Relaxed structures from a DFT study of the etch step (*N)2SiF2 + HF(g) → (*N)SiF3 + *NH (HF breaking the Si-N back bond; once the site has reacted with 1 HF) on amorphous Si3N4 with 4.3 NH2 and 4.3 NH per nm²

They can include metastable forms, forms that only their symmetry keeps from distorting, and reference structures, such as a clean host or a free molecule. Many lattices were held, and may come from another functional. Learned potentials proposed many of the starting structures, and made any amorphous part.

A slab (3 F, 28 H, 45 N and 31 Si atoms), relaxed in r2SCAN+rVV10 with the first 39 atoms held:
107
Lattice="10.7284 0 0 0.5929 10.8538 0 0 0 25" pbc="T T F"
H 2.188 4.547 6
H 5.754 2.33 6.18
H 10.494 4.261 6.169
H 3.997 7.335 6.398
H 6.981 8.052 6.418
H 3.483 2.948 6.589
H 6.258 10.457 6.727
H 5.228 4.859 6.786
Si 1.007 4.577 6.898
H 1.956 8.568 7.009
H 10.335 1.802 7.179
N 3.734 6.919 7.282
Si 5.192 1.868 7.478
N 3.711 2.662 7.536
N 8.811 6.255 7.483
H 2.967 10.382 7.474
N 5.474 0.144 7.553
H 8.732 0.884 7.606
H 11.187 8.916 7.608
N 0.959 6.191 7.706
Si 7.428 7.49 7.714
N 8.138 0.096 7.828
Si 4.791 5.75 7.882
Si 2.231 7.385 7.867
N 10.335 8.554 8.019
N 1.193 3.546 8.275
Si 10.277 6.88 8.401
N 3.258 10.443 8.433
Si 10.619 2.415 8.501
N 6.178 6.616 8.522
Si 6.697 0.455 8.707
N 6.376 2.136 8.839
Si 2.889 3.427 8.774
Si 9.291 9.658 8.783
Si 8.696 4.95 8.914
N 7.897 8.588 8.904
N 9.094 3.269 8.985
N 3.942 4.813 9.137
N 2.371 7.853 9.543
Si 2.261 0.792 9.614
N 0.543 1.142 9.554
Si 3.492 9.257 9.634
Si 7.484 3.035 9.838
N 9.811 5.967 9.783
N 7.277 4.744 9.891
N 3.041 2.275 10.021
N 4.99 8.64 10.021
Si 6.65 8.921 10.046
Si 6.455 6.22 10.222
N 7.111 10.536 10.341
N 9.649 10.544 10.308
Si 3.975 5.113 10.813
N 3.424 10.56 10.802
Si 10.54 0.258 10.889
H 0.268 3.689 11.033
Si 1.984 7.092 11.138
N 7.063 7.607 11.097
N 5.049 6.296 11.244
N 2.394 5.382 11.419
N 7.732 2.435 11.462
Si 10.018 5.747 11.456
Si 8.432 10.344 11.507
Si 3.69 2.453 11.612
N 4.69 3.783 11.554
Si 4.73 7.95 11.639
N 0.967 9.677 11.6
N 10.281 4.041 11.665
N 0.391 7.047 11.748
N 4.747 1.248 12.2
N 10.527 1.38 12.243
Si 9.353 2.696 12.224
N 3.054 8.03 12.155
Si 4.374 10.703 12.255
H 5.155 4.019 12.428
Si 10.64 8.567 12.419
N 8.968 8.885 12.359
N 8.731 6.045 12.519
Si 6.422 1.757 12.564
Si 7.926 7.528 12.568
N 5.289 9.293 12.607
N 2.342 2.783 12.705
Si 2.136 9.391 12.843
N 7.402 0.397 12.904
Si 2.227 4.496 12.914
Si 1.308 1.474 13.23
N 2.34 0.018 13.294
H 8.595 5.502 13.377
H 5.56 9.075 13.561
H 7.874 10.665 13.719
F 0.996 4.907 13.828
N 6.152 2.793 13.885
F 3.434 4.933 13.875
N 0.863 8.814 13.872
N 9.045 2.942 13.972
N 7.05 7.568 14.049
H 6.683 3.602 14.213
H 8.469 2.171 14.315
H 5.245 2.75 14.327
H 9.968 2.83 14.446
H 8.524 3.882 14.363
H 7.039 6.656 14.512
H 0.98 8.101 14.579
H 7.371 8.254 14.721
N 0.775 1.872 14.83
F 7.799 4.867 14.805
H 0.37 1.078 15.319
H 1.502 2.26 15.42
